Simulation summary

Q: What does r2SCAN+D3(BJ) give for trigonal Mo₃SnS₇Te (space group No. 156) (uniaxial strain ε = +0.5% along [11̄00])?
A: The lowest optical phonon at the zone centre (negative if imaginary) is 15.85 cm⁻¹.